{"compound": "ZrHfSe4", "space_group": "C2/m", "method": "r²SCAN+rVV10", "elastic stiffness C46 [GPa]": -6.1}
{"compound": "Ag2CoMg8", "space_group": "Immm", "method": "DFT-r2SCAN", "formation energy from the elements [eV atom⁻¹]": -0.01}